Formula  Space group  Functional  CIELAB lightness L*  a* value  Yellowness (b*)  C* value in CIELAB color space
AgCu<sub>2</sub>Pd<sub>5</sub>Ca<sub>2</sub>  P4/mbm  r²SCAN  79  1  5  5
Ag<sub>3</sub>Pd<sub>2</sub>La  P6/mmm  r²SCAN  76  3  1  3
AgSc<sub>2</sub>S  Cmcm  r²SCAN  73  10  11  14
GaIn<sub>3</sub>  Cmcm  r²SCAN  96  0.00  0.00  0.00
Ga<sub>2</sub>Zr<sub>6</sub>B  P-62m  r²SCAN  77  3  5  6
AgPd<sub>2</sub>  I4/mmm  r²SCAN  83  0.00  6  6
Pd<sub>3</sub>Sr<sub>2</sub>GeSb<sub>4</sub>  P-4m2  r²SCAN  73  2  0.00  2
Mg<sub>4</sub>Sr<sub>2</sub>Ge<sub>3</sub>Si  P-4m2  r²SCAN  69  -3  -11  11